Formula	Symmetry	Case	Method	Remark	Formation enthalpy [eV]
NiVP	P-62m, No. 189	neutral antisite vanadium on the phosphorus sublattice (9-fold site), 27-atom cell, from the pure elements	SCAN+rVV10	doubtful: it includes the strain energy of another functional's geometry	3.16
AlGa5NP5	Pm, No. 6	neutral P(Ga) (site 1 of 5), 24-atom cell, from the pure elements	SevenNet-l3i5 (machine-learned potential)	-	1.27
4H-germanium carbide	P6_3mc, No. 186	neutral Ge(C) (site 1 of 2), 32-atom cell, C-rich	DFT-PBEsol	-	2.26
NiRh2Ti	P4/mmm, No. 123	neutral Vac(Ni), 32-atom cell, from the pure elements	r2SCAN+rVV10	-	2.40
SnAg7Au3	P3m1, No. 156	neutral O(i), 33-atom cell, from the pure elements	DFT-HSE06	doubtful: it includes the strain energy of another functional's geometry	-0.13
Al6Cu5Ni	Cmmm, No. 65	neutral Vac(Cu) (site 2 of 3), 36-atom cell, from the pure elements	AM05	doubtful: it includes the strain energy of another functional's geometry	0.25
Cu2RhTa	I-4m2, No. 119	neutral Vac(Cu) (site 1 of 2), 36-atom cell, from the pure elements	PET-MAD-S 1.6 (machine-learned potential)	-	1.08
ordered Ge0.125Si0.875	P1, No. 1	neutral Vac(Si) (site 1 of 14), 32-atom cell, Si-rich	DFT-PBEsol	doubtful	3.30
Ca4PdAu2Ag	R-3m	neutral Ag vacancy, 32-atom cell, from the pure elements	DFT-HSE06	doubtful: it includes the strain energy of another functional's geometry	0.38
GaCd2AgS2Se2	Pm, No. 6	neutral Vac(Cd) (site 2 of 2), 32-atom cell, from the pure elements	r2SCAN+D3(BJ)	doubtful: it includes the strain energy of another functional's geometry	2.25
Ga3NP2	Imm2, No. 44	neutral Vac(Ga) (next to 1 N), 30-atom cell, from the pure elements	r2SCAN+D3(BJ)	-	4.42
CuAuY2Si2	P-6m2, No. 187	neutral Vac(Cu), 24-atom cell, from the pure elements	DFT-HSE06	doubtful: it includes the strain energy of another functional's geometry	1.28
ordered In0.25Al0.75P	Pm, No. 6	neutral H(i), 32-atom cell, from the pure elements	DFT-PBEsol	-	1.45
BaLiSb	P6_3/mmc, No. 194	neutral Vac(Li), 24-atom cell, from the pure elements	DFT-r2SCAN	doubtful: it includes the strain energy of another functional's geometry	1.57
Ba2Mg2Ga	C2/c	neutral Ga-on-Mg antisite, 40-atom cell, from the pure elements	DFT-HSE06	doubtful: it includes the strain energy of another functional's geometry	-0.62
Mg3Al2GeO8	Cm	neutral Al-on-Mg antisite (site 3 of 3), 28-atom cell, from the pure elements	DFT-r2SCAN	-	0.92